Experiment gives SiC (β (3C), F-43m) a bulk modulus of 225 GPa (298 K, from elastic constants). At the PET-OMAD-S (machine-learned potential) level, SiC in I2_12_12_1, no. 24 shows a bulk elastic modulus of 176 GPa.
According to r2SCAN, In4AlPN4 in Imm2, no. 44 has an E_mix (ref. In4AlP5 and In4AlN5, both Imm2) of 99.18 meV per atom.